Ti$_2$Au$_2$C (R$\bar{3}$m, No. 166) by MS-PBEl → density of states within about 0.2 eV of the Fermi level 0.428 states/eV per atom
CuPbBi (F$\bar{4}$3m, No. 216), at 3 GPa by GGA-PBEsol → density of states within about 0.2 eV of the Fermi level 0.323 states/eV per atom, mean Fermi velocity 6.086 10⁵ m/s
HfPtPdCu (I-4m2) by LDA → density of states within about 0.2 eV of the Fermi level 0.363 states/eV per atom, mean Fermi velocity 5.534 10⁵ m/s
LaCuSb (P$\bar{6}$m2, No. 187), in the unit cell of LaPtSb by LDA (VWN) → density of states within about 0.2 eV of the Fermi level 0.883 states/eV per atom, mean Fermi velocity 2.929 10⁵ m/s
NbPt$_2$Ni (I$\bar{4}$m2, No. 119) by HSE → density of states within about 0.2 eV of the Fermi level 0.333 states/eV per atom, mean Fermi velocity 5.715 10⁵ m/s
LaZn$_2$Sb (P4/mmm, No. 123) by GGA-PBEsol → density of states within about 0.2 eV of the Fermi level 0.463 states/eV per atom, mean Fermi velocity 5.716 10⁵ m/s, shear modulus (Hill average) 34.30 GPa, Young's modulus (Hill average) 86.56 GPa, elastic constant C11 114.2 GPa, elastic constant C12 63.53 GPa
YScZnIn (F$\bar{4}$3m, No. 216), in the unit cell of YScAgIn by MGGAC → density of states within about 0.2 eV of the Fermi level 0.639 states/eV per atom, mean Fermi velocity 3.629 10⁵ m/s
HfZrV$_2$Si$_2$ (I4mm, No. 107) by HSE → density of states within about 0.2 eV of the Fermi level 0.360 states/eV per atom, shear modulus (Hill average) 78.50 GPa, Young's modulus (Hill average) 204.2 GPa, elastic constant C11 216.9 GPa, elastic constant C12 191.9 GPa, elastic constant C13 90.43 GPa
Zr2CoSi2 (C2/m), +1.6% uniaxial strain along [010], other dimensions held by GGA-PBEsol → density of states within about 0.2 eV of the Fermi level 0.708 states/eV per atom, energy relative to the unstrained cell 3.194 meV/atom, uniaxial stress, positive in tension 4.103 GPa
SrCu$_2$SiAs (I4mm, No. 107), in the unit cell of SrPd$_2$SiAs by GGA-PBEsol → density of states within about 0.2 eV of the Fermi level 0.271 states/eV per atom, Drude plasma energy (mean over directions) 4.407 eV, Drude plasma energy (in the basal plane) 4.531 eV, Drude plasma energy (along c) 4.150 eV, resistivity times mean free path, ρλ (mean over directions) 18.55 10⁻¹⁶ Ω m², resistivity times mean free path, ρλ (in the basal plane) 18.07 10⁻¹⁶ Ω m²
TiFeCoGa (F$\bar{4}$3m, No. 216) by LDA → density of states within about 0.2 eV of the Fermi level 0.189 states/eV per atom, mean Fermi velocity 2.466 10⁵ m/s
TiNiGa (P-62m), +1% biaxial strain in the (10-10) plane, other dimensions held by LDA → density of states within about 0.2 eV of the Fermi level 0.669 states/eV per atom